First-principles data

Crystal	System	Method	Remark	Log10 of the net rate per site in s⁻¹, ignoring competing reactions (150 °C)	Log10 of the net rate per site in s⁻¹, ignoring competing reactions (250 °C)	Log10 of the net rate per site in s⁻¹, ignoring competing reactions (350 °C)	Log10 of the net rate per site in s⁻¹, ignoring competing reactions (450 °C)
a-Si₃N₄ slab terminated by NH₂ (4.3 nm⁻²) and NH (4.3 nm⁻²)	reaction N-H* + Ru(dmpd)2 → N-Ru(dmpd)* + Hdmpd (Ru(dmpd)2 = bis(2,4-dimethylpentadienyl)ruthenium), 1.16 nm² cell, gas at 10 Pa	transition-state theory on rev-vdW-DF2//r²SCAN+rVV10	this method missed its lab check on sticking probabilities; its edge-sharing tetrahedra may be unusually reactive; one patch of a glass that a learned potential made; the slab has a lower form	-8.8	-6.1	-5.1	-4.6
2×1 reconstruction of the Si₀.₅Ge₀.₅ (100) surface terminated with one hydrogen per dimerized atom	reaction GeH4 → GeH3* + H* (opening one of the surface's Si-Ge bonds), 1.22 nm² cell, gas at 10 Pa	transition-state theory on rev-vdW-DF2//r²SCAN+rVV10	this method missed its lab check on sticking probabilities; one random arrangement of the alloy; with estimated vibrations	-18.2	-14.2	-11.5	-9.6